Computed values

When a freestanding (110) thin film (t = 0.7 nm) of Ta in Im3̄m (conduction along [11̄1̄] at 300 K, 3 atomic planes thick) is calculated with r²SCAN (remark: not checked against measurements), the G_ball/W is 13.0 G₀/nm, the Sharvin conductance per unit area is 1.43 ×10¹⁵ S/m², the ballistic G/A as a fraction of the bulk value is 0.839 and the conductivity normalised by its bulk value at the same constant τ is 0.735. We ran PBEsol on rescaled r2SCAN geometries on a free-standing 0.61 nm thick (111) film of CoSi2 in Fm-3m (6 atomic layers, both faces Si-terminated and cut 0.77 Å above the next Co layer, with 8.2 N atoms/nm² adsorbed in an ordered layer on the top face, 300 K, current along [1-21]) (remark: not checked against measurements) and found that its G_ball/W is 5.35 G₀/nm, its Sharvin conductance per unit area is 0.675 ×10¹⁵ S/m², its ballistic G/A as a fraction of the bulk value is 0.824, its conductivity normalised by its bulk value at the same constant τ is 0.432 and its ballistic conductance relative to the clean film along the same crystal direction is 0.655.